DFT results

| formula | case | theory | remark | result |
|---|---|---|---|---|
| clean (101̄0) surface of AlN | As atom (bonded to 3 H, and to Al of the surface) of intact adsorbed AsH3, adsorbate coverage of 1.08 per nm² | PBEsol ΔSCF on r2SCAN+rVV10 geometries | not checked against measurements; at best metastable, as a reacted form is lower | As 3d5/2 CLS relative to As coordinated to 3 H in an isolated AsH₃ molecule -0.56 eV |
| clean (110) surface of GaAs | surface As atom (bonded to 3 Ga, and to W of the adsorbate; 0.3 Å below the adsorbate-free surface's top heavy atom) beside the adsorbed product of the step WF6 → WF5* + F*, adsorbate coverage of 0.74 per nm² | PBEsol ΔSCF on r2SCAN+rVV10 geometries | its lab check passed, but had no case like this; the product may have lower forms; less sure, as electrons probably drifted into a level that the hole pulls down | As 3d5/2 BE shift from the substrate signal 0.24 eV |